{"compound": "Tl4ZnBr2Cl4", "space_group": "Pmn21", "method": "hybrid DFT (HSE06)", "computed direct band gap [eV]": 3.29, "computed energy gap including spin-orbit interaction [eV]": 3.06}
{"compound": "SnPbI4", "space_group": "No. 25", "method": "hybrid DFT (HSE06)", "computed direct band gap [eV]": 2.06, "computed energy gap including spin-orbit interaction [eV]": 1.63}
{"compound": "CuSi2P3", "space_group": "Imm2", "method": "hybrid DFT (HSE06)", "computed direct band gap [eV]": 0.27}
{"compound": "SnHg3F6", "space_group": "No. 2", "method": "hybrid DFT (HSE06)", "computed direct band gap [eV]": 3.18}
{"compound": "indium(III) chloride", "space_group": "No. 194", "observed": "InCl3 (C2/m): density 3.45 g/cm³", "method": "HSE06+D3", "computed direct band gap [eV]": 4.41, "ρ_calc [g/cm^3]": 3.14, "decomposition energy ΔE_d (compound minus competing phases) [meV atom⁻¹]": 158}
{"compound": "ScP3O8F2", "space_group": "No. 1", "method": "DFT (r2SCAN)", "computed direct band gap [eV]": 5.88}
{"compound": "Sc(CN2)F", "space_group": "Pmmm", "method": "hybrid DFT (HSE06)", "computed direct band gap [eV]": 4.06}
{"compound": "CaWN3", "space_group": "C2/m", "method": "hybrid DFT (HSE06)", "computed direct band gap [eV]": 1.48}